Calculated properties

CuAu-ordered GaAlAs2 (space group P-4m2), Er on Al's site, an ordered alloy | DD-RSH-CAM | distance from the Er atom to its nearest neighbour, As (charge 0): 2.70 Å | displacement of the Er atom from the lattice site (charge 0): 0.03 Å
isolated V⁰–Y⁰ atom pair, lowest of the calculated electronic states | scalar-relativistic r²SCAN | highest occupied orbital energy (0.25 Å apart): -4.09 eV | highest occupied orbital energy (0.3 Å apart): -5.17 eV | highest occupied orbital energy (0.35 Å apart): -4.05 eV | highest occupied orbital energy (0.4 Å apart): -4.88 eV | highest occupied orbital energy (0.45 Å apart): -4.10 eV | highest occupied orbital energy (0.5 Å apart): -4.62 eV
clean (110) surface of RuAl, surface Al atom (bonded to 6 Ru and 3 Al, and to O of the adsorbate; level with the adsorbate-free surface's top heavy atom) beside reacted HCOOH (split into CHO2 (on Al and Ru) and H (on Ru)), adsorbate coverage of 1.00 per nm² | r²SCAN+rVV10 (remark: other products may be lower) | shortest bond length Al-Ru: 2.52 Å | longest bond length Al-Ru: 2.74 Å | shortest bond length Al-Al: 2.91 Å | longest bond length Al-Al: 3.01 Å | bond length Al-O (to the adsorbate): 1.90 Å
LuMo6Se8 Chevrel phase, cell and coordinates from the r²SCAN meta-GGA | PBEsol + Boltzmann transport with a constant mean free path (remark: the same calculation in r2SCAN missed its lab check; the mean Hall coefficient's sign depends on the scattering that is assumed; so anisotropic that a polycrystal's value can lie far from the mean) | apparent carrier density from the size of the mean Hall coefficient at 295 K: 1.39 ×10²² cm⁻³ | Hall mobility at 295 K per nm of mean free path: 0.892 cm²/(V s)
amorphous WO3 with 4.1 OH per nm² (a model of tungsten's native oxide), carrying the product of Mo(CO)6 → Mo(CO)5* + CO, reaction Mo(CO)5* + H2 → Mo(CO)5(H2) (which leaves the surface), A = 1.46 nm² per cell | rev-vdW-DF2//r²SCAN+rVV10 (remark: not checked against measurements; one patch of a glass that a learned potential made; the precursor's own reaction is doubtful) | activation barrier (from the adsorbed state): 0.60 eV | transition-state energy (relative to the separated reactants): 0.48 eV | reaction energy (from the separated reactants to the adsorbed products): 0.03 eV | reaction energy (from the separated reactants to the separated products): 0.50 eV | desorption energy of the gaseous product: 0.46 eV
non-crystalline InGaZnO4, O atom (bonded to 1 Ga and 3 Zn; 2.78 Å from the defect) at an O vacancy holding one H (charge -1; as H on metal; the missing O was bonded to 3 In and 1 Ga; nearest metals Ga at 1.5 Å, Zn at 1.9 Å, Ga at 2.2 Å, Zn at 3.2 Å and Ga at 3.3 Å) | LAK on r²SCAN geometries (remark: such values missed their lab check; a learned potential made the glass; metals trap two of the electrons, and in HSE06 such forms are almost never as stable as charge +1) | quadrupole coupling C_Q of ¹⁷O: -3.17 MHz
β-Si3N4(0001) with 6.0 NH2 and 6.0 NH per nm², reaction N-SiH2(NEt2)* + NH3 → N-SiH2(NH2)* + HNEt2 (co-reactant's ligand exchange; following N-H* + SiH2(NEt2)2 → N-SiH2(NEt2)* + HNEt2; the grafted Si is bonded to one NH of the surface), 1.50 nm² cell | transition-state theory on HSE06-D3(BJ)//r²SCAN+rVV10 (remark: r2SCAN+rVV10 missed its lab check on barriers) | log10 of the rate constant of crossing the barrier in s⁻¹ (from the adsorbed state, 300 °C): 0.1 | log10 of the rate constant of crossing the barrier in s⁻¹ (from the adsorbed state, 400 °C): 1.9
CrB-type ScSi (space group Cmcm), r2SCAN structure, axes c < a < b | DFT-HSE06 | product ρλ of resistivity and mean free path (constant mean free path, along a): 39.0 ×10⁻¹⁶ Ω m² | product ρλ of resistivity and mean free path (constant mean free path, along b): 29.5 ×10⁻¹⁶ Ω m² | product ρλ of resistivity and mean free path (constant mean free path, along c): 7.01 ×10⁻¹⁶ Ω m² | product ρλ of resistivity and mean free path (constant mean free path, from the conductivity's mean over directions): 14.8 ×10⁻¹⁶ Ω m²
initially bare TiN(100), then modified (N replaced by O: 8.4 per nm²), recoil ejection of Ti from the surface, kick along the outward normal to the Ti atom, which has 2 Ti-N and 3 Ti-O bonds to the surface and lies 0.36 Å below the highest atom, 0.71 nm² cell at 0 K | RPBE on r²SCAN geometries (remark: not checked against measurements; the free atom's calculated spin isn't the real one's) | frozen-atom removal energy (to take neutral Ti far away with every atom frozen): 6.50 eV
P21/c Hf0.5Zr0.5O2 co-doped with 12.5% La and 6.25% Ge on the cation sublattice, charge-compensated by vacancies on 3.12% of O sites, zero stress, one Hf13Zr13La4Ge2O62 special quasirandom structure (SQS) | r²SCAN+rVV10 (remark: not checked against measurements) | mean optical permittivity: 4.68
reaction Ni(CH2CHCH2)(Cp)* → Ni(cyclo[CCHCHCHCH])(CH2CHCH2)* + H* on Al/Ni-terminated NiAl(110) precovered with 12.8 Al per nm², in-plane cell area 0.94 nm² | rev-vdW-DF2 (remark: this method missed its lab check on clean surfaces' barriers; the surface itself rearranges; an adsorbed state may be short-lived) | reverse activation barrier from the separately adsorbed products: 2.30 eV
polar orthorhombic ZrO2 (space group Pca2_1) with 3.12% of the cations replaced by Mg and 6.25% by Nb, 0 GPa, Zr29Nb2MgO64 quasirandom supercell, single configuration, single domain, 1-axis on the long axis, 3-axis on the polarization vector as defined from cubic fluorite | DFT-PBEsol (remark: not checked against measurements) | elastic constant C11: 349 GPa | elastic constant C22: 366 GPa | elastic constant C33: 357 GPa | elastic constant C23: 121 GPa | elastic constant C13: 104 GPa | elastic constant C12: 136 GPa
Si(OSiH3)3-H + OH⁻ (Si-H cleavage in water, Si native oxide cluster model), plus 3 explicit H2O, etchant conc. 1 M, proceeding associatively | DLPNO-CCSD(T)/CBS//B3LYP-D4 plus ωB97M-V/SMD solvation (remark: this method missed its lab check) | Gibbs energy of the product complex relative to the separated reactants (25 °C): -108.1 kJ/mol
Be-Zr co-doped wurtzite AlN with 16.7% Be and 16.7% Zr on the cation sites, zero stress, one Al32Be8Zr8N48 special quasirandom structure (SQS) | DFT-HSE06 | static permittivity perpendicular to c (at fixed strain): 10.70 | static permittivity along c (at fixed strain): 15.21
polar Pca2₁ phase of Hf0.5Zr0.5O2 with 3.12 cat.% Mn and compensating vacancies on 1.56% of O sites, 0 GPa, one Zr16Hf15MnO63 quasirandom supercell, spatially uniform +P to −P switching, cross-plane oxygen motion through Pbcm | DFT (LDA) (remark: not checked against measurements) | switching barrier: 143.2 meV per formula unit | energy of the reversed state relative to the start, with the dopants left in place: 0.4 meV per formula unit | spontaneous polarization (half the charge switched along c): 65.8 μC/cm²
am-SiO2 with a surface OH concentration of 4.1 per nm², C atom (in C2H6NSi; bonded to 3 H and N) of the adsorbed product of the step O-SiH(NMe2)2* → O-SiH(NMeCH2)* + HNMe2 (earlier: SiH(NMe2)3 binds at O-H and loses NMe2 as HNMe2), adsorbate coverage of 0.69 per nm² | PBEsol ΔSCF on r²SCAN+rVV10 geometries (remark: its lab check passed, but had no case like this; one small patch, and a learned potential made the glass; the surface is metastable, as it has a lower form; the product may have lower forms) | core-level C 1s binding energy (from the vacuum level of the adsorbate-free surface, calibrated to one measured line): 291.33 eV
Heusler Ni2TiGa, cell and coordinates from the r²SCAN meta-GGA | DFT-HSE06 (remark: the lattice has imaginary phonons at 295 K in one or more functionals) | product ρλ of resistivity and mean free path (constant mean free path): 10.6 ×10⁻¹⁶ Ω m²
Ru/o-Hf0.5Zr0.5O2/Ru stack in short circuit ((111)-oriented Pca2_1 film, (0001)-oriented metal), 6 cation planes thick, ordered alloy, hcp Ru strained to fit the film, abrupt single-domain model, polarization counted from cubic fluorite, with Y in place of all the outermost cations and 1/2 O removed for each outermost cation at its top interface, polarized away from the top interface, at the interface that the polarization points toward | r²SCAN+rVV10 (remark: not checked against measurements) | areal density of contacts from the film's Hf to the electrode's Ru: 13.3 per nm² | shortest length of contacts from the film's Hf to the electrode's Ru: 3.02 Å | mean length of contacts from the film's Hf to the electrode's Ru: 3.32 Å
single Cu adatom on the Mo(110) surface whose outermost layer is one-quarter Mg | RPBE (remark: the same calculation in r2SCAN+rVV10 missed its lab check on metal adatoms; the added element's arrangement is assumed) | adsorption energy from the free atom (negative if bound): -3.092 eV
clean W-terminated WC(0001) surface with an adsorbed Ir_3 cluster, most favorable adsorption geometry found, cluster unreacted with the surface | RPBE (remark: the same calculation in r2SCAN+rVV10 missed its lab check) | binding energy per atom against isolated adatoms (positive if bound): 0.14 eV | energy to detach one atom as an isolated adatom: 0.49 eV | energy per atom relative to the bulk metal: -0.21 eV | binding energy per atom against free atoms (positive if bound): 6.73 eV
gaseous WCp(CO)⁺, triplet, cation of: carbonyl(cyclopentadienyl)tungsten | ωB97X-D3(BJ) | zero-point energy: 2.534 eV
Cu(111) (clean surface), S atom (in O2S; bonded to 2 O) of reacted SO2Cl2 (split into O2S (on Cu) and 2 × Cl (on Cu)), adsorbate coverage of 1.14 per nm² | r²SCAN on r²SCAN+rVV10 geometries (remark: other products may be lower) | Bader charge of S (ground state): 1.96 e | Bader charge of S (with the core hole, counting its charge): 1.43 e | adsorbate's gain of Bader electrons with the core hole (which overstates the charge transfer): 1.09
(0001)-oriented α-Al2O3 with a hydroxylated surface (15.3 bridging OH sites/nm²), band of the O-H stretch of hydrogen-bonded OH bonded to two Al (the 2nd highest in wavenumber of 4 such; 3 modes per cell) at the reacting site before the step O-H* + O-MoF5* → (O)2MoF4* + HF (earlier: MoF6 binds at O-H and loses F as HF), in-plane cell area of 1.4 nm² | rev-vdW-DF2 | mean length of the stretching bonds: 0.973 Å
CaCu5-type SrCu5, cell and coordinates from the r²SCAN meta-GGA | r²SCAN+SOC + Boltzmann transport with a constant mean free path (remark: the same calculation in r2SCAN missed its lab check) | apparent carrier density from the size of the mean Hall coefficient at 295 K: 5.16 ×10²² cm⁻³ | Hall mobility at 295 K per nm of mean free path: 1.12 cm²/(V s)